Formula & Case & Functional & Remark & Stable charge across the gap of 4H-SiC [e] \\
\hline
O vacancy with added 2 F near the interface of Al2O3 on 4H-SiC(0001) & 0.8 Å into a-Al2O3 from interface 1, Al2O3/4H-SiC(0001) (Si face) & hybrid DFT (HSE06) & one site in one model; shallow levels aren't counted; includes a wider rearrangement of the stack & 0.00 \\
C on Si's site near the interface of nitrided SiO2 on 4H-SiC(11-20) & 0.9 Å into the 4H-SiC from interface 1 & DFT (r2SCAN) & one site in one model; shallow levels aren't counted & 0.00 \\